| formula | symmetry | system | functional | remark | highest-frequency Γ mode without LO–TO splitting [cm-1] |
|---|---|---|---|---|---|
| MgGeP2 | P-4m2, tetragonal | -1% uniaxial strain along [100] | PET-OMat-S (machine-learned potential) | without LO-TO splitting | 374 |
| Ca2CoO3 | P-3m1 | - | PET-OMat-S (machine-learned potential) | without LO-TO splitting | 511 |